Q: What does optB88-vdW//rev-vdW-DF2 give for HCHO* → HCO* + H* on Ir(111) already carrying 7.8 × 10¹⁴ Cl adatoms/cm² (1.03 nm² surface supercell) (remark: the same calculation in rev-vdW-DF2 missed its lab check on clean surfaces' barriers; the layer rearranges into a higher form than its reference, and a lower one may exist; the search may have missed a lower arrangement of the layer)?
A: The transition-state energy relative to the separately adsorbed products is 0.68 eV.

Task: estimate the transition-state theory with Eckart tunneling on PBE0-D3(BJ)//ωB97X-D3(BJ) result for the gas-phase protolysis RuF5 + HCOOH → Ru(HCOO)F4 + HF (remark: the same calculation in ωB97M-V missed its lab check on rates; overstated, as the saddle lies below the reactants).
Answer: log₁₀ of the second-order rate constant (cm³ molecule⁻¹ s⁻¹) in the infinite-pressure limit at 100 °C -9.5, log₁₀ of the second-order rate constant (cm³ molecule⁻¹ s⁻¹) in the infinite-pressure limit at 200 °C -9.8, log₁₀ of the second-order rate constant (cm³ molecule⁻¹ s⁻¹) in the infinite-pressure limit at 300 °C -10.5 and log₁₀ of the second-order rate constant (cm³ molecule⁻¹ s⁻¹) in the infinite-pressure limit at 400 °C -11.0

Task: estimate the DD-PBE0 on HSE06 geometries result for a rhodium substitutional on silicon (RhSi) in beta-silicon nitride (space group No. 176) (net charge 0, electron spin 1/2, roughly Cs local symmetry).
Answer: total spin-up minus spin-down population of the N atoms 0.39 electrons, total spin-up minus spin-down population of the Rh atoms 0.57 electrons and total spin-up minus spin-down population of the Si atoms 0.04 electrons

Task: estimate the PBE0-D3(BJ)/SMD//B3LYP-D4 result for the aqueous cleavage of the Ge-O bond of Ge(OH)3-OGe(OH)3 (a cluster model of GeO2) by HF2⁻ (1 further explicit water, etchant at 1 mol/L, associative path) (remark: this method missed its lab check; in ωB97M-V/SMD it lies below a neighboring minimum, so is no barrier from that side; with so few waters the separated reactants lie too high, so the etchant seems too reactive).
Answer: ΔG‡(TS2, H transfer) measured from the separated reactants at 25 °C 7.2 kJ mol⁻¹

Task: estimate the PBEsol on HSE06 geometries result for a vacancy–nitrogen defect pair (VY–NO) in cubic yttrium oxide (charge -3, spin 1/2, on the Y site with 6 O at a mean 2.28 Å, about C1 symmetry, nucleus: O with 4 Y at 2.23 to 2.43 Å, 2.87 Å from the atom with the most spin).
Answer: ¹⁷O Fermi contact term -3.29 MHz, anisotropic part b of the ¹⁷O hyperfine interaction (A∥ = a_iso + 2b) -3.84 MHz, e²qQ/h for ¹⁷O 0.57 MHz and Voronoi spin population of the atom 0.024 electrons

Q: What does LAK on r2SCAN geometries give for an O atom (bonded to 3 In; 2.97 Å from the defect) at an O vacancy (charge 0; the missing O was bonded to 2 In and 1 Ga; nearest metals Ga at 1.7 Å, In at 1.9 Å, In at 2.4 Å, In at 3.0 Å and Ga at 3.1 Å) in amorphous In-Ga-O with In:Ga = 2:1 (remark: such values missed their lab check; a learned potential made the glass)?
A: The ¹⁷O quadrupolar coupling constant C_Q is 5.70 MHz.

Task: estimate the PW6B95-D3(BJ)//ωB97X-D3(BJ) result for the gas-phase ligand exchange InH(CH3)2 + BH3 → InH2(CH3) + BH2CH3 (remark: not checked against measurements).
Answer: enthalpy change from reactants to products at 298 K -37.1 kJ mol⁻¹

Q: What does rev-vdW-DF2 give for the band of the bend of OH bonded to Si (mixed with the rock of CH3 bonded to N; the higher in wavenumber of 2 such; one mode per cell) at the reacting site after the step Hf-O-H* + SiH(NMe2)3 → Hf-O-SiH(NMe2)2* + HNMe2 (earlier: HfCl4 binds at O-H and loses Cl as HCl, then H2O replaces the grafted group's Cl with OH, releasing HCl (three times)) on α-cristobalite SiO2(101) surface with 4.9 single silanol groups per nm² (1.6 nm² supercell) (remark: such values missed their lab check in r2SCAN+rVV10; the product may have lower forms)?
A: The harm. freq. is 1080 cm⁻¹.

Q: What does BEEF-vdW on rescaled rev-vdW-DF2 geometries give for outdiffusion of boron at the PtSi(011) surface with Si termination (b < a < c, 1.3×10¹⁴ B atoms/cm², outward from the best site 2.37 to 4.73 Å down to the best site in the top 2.37 Å) (remark: not checked against measurements; a host atom moved far off its site)?
A: The energy barrier for the entire pathway, neglecting zero-point vibrational energy is 1.04 eV.

Task: estimate the r2SCAN+rVV10 result for the etch step H2O2(g) → H2O (near the surface, with no covalent bond to it) + O (on the site's neighbour Si and a further Si), with the surface's Si-Si and P-Si parted (the first reaction of H2O2 near the Si-Si back bond of (*Si)2(*SiH)SiH; doped with P; P in place of a subsurface Si, two bonds from the site) on Si(100)-(2×1), with one H on each dimer atom (1.18 nm² cell) (remark: a state is metallic, and so sensitive to the k-mesh).
Answer: Δμ_⊥ per cell (initial surface → TS, outward positive) -0.19 e Å and Hirshfeld charge of the reacting Si in the TS 0.05 e

Task: estimate the RPBE on rescaled r2SCAN geometries result for an additional F atom in a-WN (no ZPVE, mean of per-cell values) (remark: not checked against measurements; a cell of the glass isn't fully settled; the settled glass's own saddles weren't calculated, which makes the barrier unsure; a most stable site has a host atom moved to another place, and a lower one may have been missed; for H in metallic glasses such barriers are mostly above the measured ones; a learned potential made the glass).
Answer: activation barrier for diffusion 2.57 eV

Task: estimate the r²SCAN result for a Zn atom (bonded to 3 O and 1 H; to 4 O without the defect; 1.66 Å from the defect) at an O vacancy with one H 3.5 Å away (charge -1; as H on metal; the missing O was bonded to 1 In and 3 Zn; the metals nearest to the vacant site are In at 1.6 Å, In at 1.8 Å, Zn at 2.0 Å, Zn at 3.6 Å and In at 3.9 Å) in amorphous InGaZnO4 generated with a cooling rate of 270 K/ps (remark: not checked against measurements; a learned potential made the glass; metals trap two of the electrons, and in HSE06 such forms are almost never as stable as charge +1; includes a lasting rearrangement of the glass; without the cell's charged background, about 0.2 eV higher per unit of positive charge; with the core hole its sign may differ).
Answer: initial-state chemical shift of the Zn 1s binding energy from its mean in the defect-free film 0.62 eV and defect-induced initial-state shift in the Zn 1s binding energy of the same atom 0.40 eV

Task: estimate the rev-vdW-DF2 result for the band of the antisymmetric C-H stretch of CH3 bonded to N (the lower in wavenumber of 2 such; 2 modes per cell) at the reacting site after the step SiMe3(NMe2) → SiMe3* + NMe2* on (2×2)-O/Ru(0001), 0.25 ML in hcp hollow sites (1.0 nm² supercell) (remark: not checked against measurements; the product may have lower forms).
Answer: surface-normal component of the infrared intensity per cell 1.1 km/mol

Q: What does ωB97M-V/SMD//B3LYP-D4 give for H3O⁺-mediated Si–O bond hydrolysis in Si(OH)2F–OSi(OH)3 (SiO2 cluster model) in aqueous solution (no extra explicit H2O, [etchant] = 1 M, associative mechanism) (remark: this method missed its lab check; with so few waters the separated reactants lie too high, so the etchant seems too reactive)?
A: The relative electronic energy of the pre-reactive complex (separated reactants set to zero) is -51.5 kJ mol⁻¹, the electronic energy change from the isolated reactants to the first TS (silicon–oxygen bond formation and hydrogen transfer) is 41.1 kJ mol⁻¹, the relative electronic energy of the adduct intermediate (separated reactants set to zero) is 8.0 kJ mol⁻¹, the ΔE(TS2, Si–O cleavage + H transfer) vs. separated reactants is 26.6 kJ mol⁻¹ and the electronic energy of the product complex relative to the isolated reactants is 5.4 kJ mol⁻¹.

Q: What does r²SCAN give for a Zn atom (bonded to 4 O; 3.70 Å from the defect) at interstitial H (charge -1; as H on metal; nearest metals Ga at 1.5 Å, Zn at 2.3 Å, Ga at 3.1 Å, Ga at 3.2 Å and Ga at 3.2 Å) in amorphous In-Ga-Zn oxide (In:Ga:Zn = 1:2:1) (remark: not checked against measurements; a learned potential made the glass; usually not the lowest form at this charge; without the cell's charged background, about 0.2 eV higher per unit of positive charge; with the core hole its sign may differ)?
A: The initial-state chemical shift of the Zn 1s binding energy from its mean in the defect-free film is 0.25 eV and the defect-induced initial-state shift in the Zn 1s binding energy of the same atom is -0.35 eV.

Q: What does transition-state theory with Eckart tunneling on PBE0-D3(BJ)//ωB97X-D3(BJ) give for the gas-phase ligand exchange Ti(N(CH3)2)4 + SiH(CH3)3 → TiH(N(CH3)2)3 + Si(CH3)3(N(CH3)2) (remark: not checked against measurements; a lower saddle may exist)?
A: The log₁₀ of the second-order rate constant (cm³ molecule⁻¹ s⁻¹) in the infinite-pressure limit at 100 °C is -26.9, the log₁₀ of the second-order rate constant (cm³ molecule⁻¹ s⁻¹) in the infinite-pressure limit at 200 °C is -24.7, the log₁₀ of the second-order rate constant (cm³ molecule⁻¹ s⁻¹) in the infinite-pressure limit at 300 °C is -23.3 and the log₁₀ of the second-order rate constant (cm³ molecule⁻¹ s⁻¹) in the infinite-pressure limit at 400 °C is -22.3.

Q: What does rev-vdW-DF2 give for Hf(HCl)(NH)Cl2* → Hf(NH)Cl2* + HCl* on Hf/N-terminated HfN(100) (remark: freeing the products takes more than this barrier; a reactant or product has no intact minimum; further bonds break past the saddle)?
A: The d_TS(Hf-Cl), breaking bond is 3.74 Å, the imaginary frequency of the transition state (magnitude, rigid slab) is 57 cm⁻¹, the net Bader charge on the adsorbate in the activated complex is -0.72 e and the ZPE correction to the forward barrier is 0.01 eV.

Q: What does HSE06 give for a molybdenum substitutional on zinc (MoZn) in B4 zinc oxide (charge +3, spin 1/2, about Cs symmetry, nucleus: Zn with 4 O at 1.90 to 2.20 Å, 3.12 Å from the atom with the most spin, mean of 2 alike)?
A: The eQV_zz/h (⁶⁷Zn) is 40.8 MHz, the EFG asymmetry parameter η is 0.28, the Voronoi spin population of the atom is 0.006 electrons, the l = 0 projected spin population in the atom's PAW sphere is 0.004 electrons, the atomic p spin population ρ_p (PAW sphere) is 0.002 electrons and the N_d↑ − N_d↓ in the atom's PAW sphere is 0.001 electrons.

Q: What does ωB97M-V with measured sublimation enthalpies and rev-vdW-DF2's formation energy of the solid give for the reaction Sc(N(CH3)2)3(g) + SiH4(g) → ScSi(s) + CH3NCH2(g) + 2 HCN(g) + 7/2 H2(g) + 2 CH4(g) (remark: this method missed its lab check)?
A: The ΔH_298K for the reaction is 1.76 eV.

Q: What does HSE06 give for an adatom of Sb on free-standing monolayer GaSe (remark: not checked against measurements)?
A: The binding energy of the free neutral atom to the sheet (positive if bound) is 0.03 eV.

Task: estimate the optB88-vdW on rev-vdW-DF2 geometries result for an ordered monolayer of the phosphonic acid C18H39O3P (R-PO(OH)2 → RPO3H* + ½ H2, R = octadecyl) on bare RuAl(110) surface (remark: not checked against measurements; r2SCAN+rVV10's magnetism here may be an artefact; a small difference, which magnifies errors).
Answer: grafting energy per additional molecule between grafting densities of 3.19 and 3.99 nm⁻² (negative = favourable) -3.7 eV

Task: estimate the r2SCAN ΔSCF on r2SCAN+rVV10 geometries result for a C atom (bonded to H and 2 N; C-N 1.32 to 1.34 Å) of intact adsorbed 1,2,4-triazole on bare Co(0001) (coverage 1.19 per nm²) (remark: not checked against measurements).
Answer: initial-state part of the C 1s shift (relative to C bonded to H and 2 N in gaseous triazole, 1.32 and 1.34 Å from its heavy neighbours, after adding the adsorbate-free surface's work function) 1.46 eV

Task: estimate the LDA result for a bilayer of BiTeCl (Te-Bi-Cl from the bottom) on BiTeCl (Cl-Bi-Te from the bottom) sliding from AcB CaB to AcB AbC stacking (sites lettered from the bottom, anions in capitals) (remark: not checked against measurements).
Answer: FK-model line energy of a shear stacking boundary 0.626 eV/nm, tensile domain-wall energy per unit length in the FK model 1.028 eV/nm and Frenkel–Kontorova width of a tensile-type domain wall 3.85 nm

Q: What does r2SCAN on r2SCAN+rVV10 geometries give for an N atom (in C5H16NSi, which has no bond to the surface; bonded to H, 2 C and Si) of reacted SiMe3(NMe2) (turned into C5H16NSi (with H from the slab, with no bond to the surface)) on GaAs(100)-(2×2), ending in As dimers with one H each (coverage 0.78 × 10¹⁴ cm⁻²) (remark: other products may be lower)?
A: The ground-state Bader charge of N is -1.42 e, the Bader charge of N with the core hole (hole charge included) is -1.30 e and the Bader electrons gained by the adsorbate upon core-hole creation (overestimates the charge transfer) is 0.28.